Simulation summary

- the W adatom on Si-terminated C11b WSi2(101), ideal cut, lowest-energy termination: PBEsol (remark: the same calculation in r2SCAN missed its lab check on pure metals' adatoms; a lower path may exist; this ideal face wouldn't be stable in equilibrium; may not be converged with the cell's size) activation energy for diffusion perpendicular to [010] (formation + migration), stoichiometric crystal at 300 °C 4.20 eV